| Crystal | Symmetry | System | Theory | Remark | Result |
|---|---|---|---|---|---|
| adsorbed ClF3 on a bare monoclinic HfO2 (-111) surface | - | intact molecule, surface coverage 0.76 nm^-2 | ωB97M-V//r²SCAN+rVV10 | not checked against measurements; at best metastable, as a reacted form is lower in r2SCAN+rVV10 | adsorption energy (negative if bound) -1.32 eV |
| clean Si0.5Ge0.5(100)-p(2×2) with buckled dimers | - | O atom (bonded to C, and to Si of the surface) of intact adsorbed hexafluoroacetylacetone (enol), 0.82 nm⁻² coverage | r²SCAN+rVV10 | one random arrangement of the alloy | oxygen–carbon bond length 1.35 angstrom; O(adsorbate)-Si(surface) bond distance 1.70 angstrom; vertical position with respect to the top non-H surface atom prior to adsorption 1.1 angstrom |
| interstitial O2 in an amorphous In–Ga–Zn oxide with atomic ratio In:Ga:Zn = 5:1:3 | - | EF at CBM, vs. O2(g), site bordering a void, molecular O2 with S = 1 for q = 0, one O without metal bonds, the other with O–In bond length 2.59 Å | DFT (r2SCAN) | a learned potential made the glass; not checked against measurements, and a related check on crystals missed; without dispersion; one site in one model | defect formation energy, q = 0 0.30 eV; defect formation energy, q = -1 0.07 eV |
| gas-phase reaction AsCl2(SH)⁻ → AsCl(SH) + Cl⁻ | - | - | ωB97M-V//ωB97X-D3(BJ) | not checked against measurements | dissociation energy at 0 K 1.38 eV |
| cubic PtAl2 | Fm-3m, no. 225 | F trapped at a vacancy of Pt, vacancy creation plus F insertion beside 2 Al, HF dissociating to supply F and give off H2, removed Pt at the pure element's chemical potential | PBEsol on rescaled r²SCAN geometries | not checked against measurements | solution energy without ZPE correction 2.58 eV; solution energy E_sol with r²SCAN ZPE 2.51 eV |
| a free-standing (001) film of 8 cation layers cut from polar orthorhombic (Pca21) Hf0.5Zr0.5O2 | - | polar axis c, Hf and Zr in alternate planes, with 2 H2O taken up on each face per 26 Å² cell, faces named by its polarization as cut | r²SCAN on r²SCAN+rVV10 geometries | not checked against measurements; the film left that phase as it relaxed, and what it became depends on the search | slab energy in excess of the bulk crystal and free H2O at 0 K, divided by the total area of both surfaces -0.207 J m-2; total energy referenced to the bulk monoclinic (P21/c) crystal and isolated H2O molecules at T = 0 K 12.6 meV per cation |
| rhombohedral Ni3Se2 | - | relaxed using the r2SCAN functional | HSE06 + Boltzmann transport with a constant relaxation time | the same calculation in r2SCAN missed its lab check on Hall coefficients for a constant mean free path | 295 K ordinary Hall coeff. (low field, B along a, − for electrons, + for holes) -2.12 ×10⁻¹⁰ m³/C; low-field ordinary Hall coefficient RH at 295 K for B ∥ c -2.02 ×10⁻¹⁰ m³/C; ordinary Hall effect (OHE) coefficient averaged over orientations at 295 K (weak field, negative for electrons) -2.08 ×10⁻¹⁰ m³/C |
| cubic Au | Fm-3m, no. 225 | oxygen interstitial (O_{i}), ground-state site, O–Au coordination number 4, oxygen uptake from H2O with H2 evolution | DFT (r2SCAN) | this method missed its lab check on heats of solution | solution energy without ZPE correction 3.68 eV; zero-point-corrected energy of solution ΔE_sol 3.45 eV |
| hexagonal Li2Pd | P6/mmm, no. 191 | relaxed using the r2SCAN functional | LAK | the lattice has imaginary phonons at 295 K in one or more functionals | ⟨vF⟩ 9.62 ×10⁵ m/s |
| MoOCl2(ads) → MoCl2(ads) + O(ads) on the Mo(321) surface | - | - | r²SCAN+rVV10//rev-vdW-DF2 | the same calculation in rev-vdW-DF2 missed its lab check | transition-state energy relative to the adsorbed reactant 0.39 eV |
| P6_3mc AlN | - | (0001) epitaxial film, biaxial strain of -2%, spatially uniform P reversal passing through hexagonal BN-like layers | r²SCAN+rVV10 | this method missed its lab check; real films switch at far lower fields | intrinsic coercive field from the maximum slope of the switching path, forward 48.5 MV/cm; homogeneous-switching coercive field from the path's steepest slope, backward 48.5 MV/cm |
| gas-phase dissociation GaCl(NMe2) → Ga(NMe2) + Cl | - | - | PBE0-D3(BJ)//ωB97X-D3(BJ) | not checked against measurements | D_0 2.54 eV |
| gas-phase reaction CH3C(O)OH + Si(OCH3)(OSiH3)3 → Si(OH)(OSiH3)3 + CH3OC(CH3)O | - | second reactant: a molecular model of a methoxy group; surface modeled: silica | ωB97X-D3(BJ) | - | H–O interatomic distance for the bond that reacts in the first reactant 0.97 angstrom; first-reactant Mayer bond order for the H–O bond that undergoes reaction 0.95; length of the carbon–oxygen bond that reacts in the second reactant 1.42 angstrom; BO_Mayer(C–O) of the reacting bond in reactant 2 0.87; Hirshfeld charge at the C center of the second reactant -0.02 e |
| ligand-dissociation step Pt(CH3C(O)CHC(CH2)O)* ⟶ Pt* + CH3C(O)CHC(CH2)O* at the Pt(111) surface | - | - | RPBE//rev-vdW-DF2 | - | transition-state energy relative to the adsorbed reactant 0.95 eV |
| monoclinic Nb7P4 | C2/m, no. 12 | relaxed using the r2SCAN functional, b the shortest axis and a the longest | DFT (PBEsol) | - | ⟨vF⟩ 2.83 ×10⁵ m/s |
| MgNiGe | Pnma | (001) top surface, current along [010], single crystal with fully diffuse surfaces | r²SCAN + a Boltzmann size-effect model | not checked against measurements; its bulk resistivity comes from a calculation that missed its lab check | electrical resistivity as a 5 nm thin film at 295 K 22.4 μΩ·cm; electrical resistivity as a 10 nm thin film at 295 K 17.8 μΩ·cm; electrical resistivity as a 20 nm thin film at 295 K 15.2 μΩ·cm |
| ZrGe2 | Cmcm | r2SCAN structure, axes c < a < b | hybrid DFT (HSE06) | - | areal ballistic conductance for transport normal to the (001) plane 0.363 ×10¹⁵ S/m²; areal ballistic conductance for transport normal to the (100) plane 0.341 ×10¹⁵ S/m²; areal ballistic conductance for transport normal to the (010) plane 0.166 ×10¹⁵ S/m²; areal ballistic conductance for transport normal to the (110) plane 0.334 ×10¹⁵ S/m²; areal ballistic conductance for transport normal to the (101) plane 0.337 ×10¹⁵ S/m²; areal ballistic conductance for transport normal to the (011) plane 0.356 ×10¹⁵ S/m² |
| Sn(NMe2)4 adsorbed on Ru(0001), with a quarter layer of O in hcp hollows (2×2) | - | intact molecule, surface coverage 0.99 nm^-2 | rev-vdW-DF2 | at best metastable, as a reacted form is lower in r2SCAN+rVV10; a bond of the surface opens | shortest bond from adsorbate N to surface Ru 2.15 angstrom |
| splitting of the Zn(OH)(H2O)2-OIn(OH)2(H2O) cluster at its Zn-O linkage by HF2⁻ in aqueous medium (model for IGZO, ITO and other In, Ga, Zn or Sn oxides) | - | 1 M etchant, 3 more waters treated explicitly, bond from the metal to the incoming group forms first | LC-ωPBE-D3(BJ)/SMD//B3LYP-D4 | this method missed its lab check; the metal has fewer neighbors than in many solids, so may react far more easily than its film; the metal may hold too few waters; ωB97M-V's barriers on metals are below measured ones; forms with a further bridge, which can be much lower, were left out | Gibbs free energy barrier at 25 °C (largest rise from the reactants or any preceding minimum) 39.0 kJ/mol; log10 of the pseudo-first-order Eyring rate constant per bond in s⁻¹ at 25 °C and 1 mol/L etchant 6.0 |
| amorphous In-Ga-Zn-O (In:Ga:Zn = 2:3:1) | - | In atom (bonded to 6 O; 2.72 Å from the defect) at an O vacancy holding two H (charge +2; as one H on metal and a hydroxyl; the missing O was bonded to 2 In, 1 Ga and 1 Zn; nearest metals Ga at 1.8 Å, In at 2.2 Å, Zn at 2.5 Å, In at 2.5 Å and In at 3.6 Å) | DFT (r2SCAN) | not checked against measurements; a learned potential made the glass; without the cell's charged background, about 0.2 eV higher per unit of positive charge; with the core hole its sign may differ | In 1s BE shift (initial state only) vs. mean In BE of the defect-free film 0.08 eV; initial-state chemical shift of the In 1s XPS binding energy from the same atom's defect-free value 0.25 eV |
| underdense amorphous InGaZnO4 of density 5.24 g/cm³ | - | Zn atom (bonded to 4 O; 3.62 Å from the defect) at an O vacancy holding one H (charge +1; as H on metal; the missing O was bonded to 2 In and 1 Zn; nearest metals In at 2.0 Å, In at 2.1 Å, Zn at 2.2 Å, Zn at 3.1 Å and Ga at 3.2 Å) | DFT (r2SCAN) | such values missed their lab check; a learned potential made the glass | ⁶⁷Zn NMR quadrupolar coupling parameter C_Q 24.4 MHz; electric field gradient asymmetry parameter 0.52 |
| hexagonal Pd2Si | P-62m, no. 189 | free-standing 0.32 nm thick (11-20) film, asymmetric slab of 5 atomic layers, Pd-terminated top surface cut 0.44 Å above the next Pd plane, T = 300 K, transport along [0001] | PBEsol + non-self-consistent spin-orbit coupling on rescaled r²SCAN geometries | not checked against measurements | Sharvin conductance per width GSh/W at a Fermi-level offset of -0.2 eV 2.56 G₀/nm; Sharvin conductance per width GSh/W at a Fermi-level offset of -0.1 eV 2.35 G₀/nm; Sharvin conductance per width GSh/W at a Fermi-level offset of +0.1 eV 1.90 G₀/nm; Sharvin conductance per width GSh/W at a Fermi-level offset of +0.2 eV 2.23 G₀/nm |
| aqueous cleavage of the Hf-O bond of Hf(OH)3-OY(OH)2(H2O) (a cluster model of doped or mixed HfO2) by HF2⁻ | - | 1 M etchant, 3 more waters treated explicitly, bond from the metal to the incoming group forms first | ωB97M-V/SMD//B3LYP-D4 | this method missed its lab check; rough, as its top isn't a saddle; the metal has fewer neighbors than in many solids, so may react far more easily than its film; the metal may hold too few waters; ωB97M-V's barriers on metals are below measured ones; forms with a further bridge, which can be much lower, were left out | Gibbs free energy barrier at 25 °C (largest rise from the reactants or any preceding minimum) 53.8 kJ/mol; log10 of the pseudo-first-order Eyring rate constant per bond in s⁻¹ at 25 °C and 1 mol/L etchant 3.4 |
| amorphous In-Ga-Zn-O (In:Ga:Zn = 1:4:1) | - | Ga atom (bonded to 4 O; 3.22 Å from the defect) at an O vacancy holding one H (charge -1; as H on metal; the missing O was bonded to 1 In and 2 Ga; nearest metals Ga at 1.7 Å, In at 1.8 Å, Ga at 2.3 Å, Ga at 3.2 Å and Ga at 3.3 Å) | HSE06 on r²SCAN geometries | such values missed their lab check; a learned potential made the glass; metals trap two of the electrons, and in HSE06 such forms are almost never as stable as charge +1 | C_Q(⁷¹Ga) -13.5 MHz |